LDA run on TiNi2Pt (P4/mmm) (remark: doubtful: it includes the strain energy of another functional's geometry) finished: formation enthalpy = -0.67 eV atom⁻¹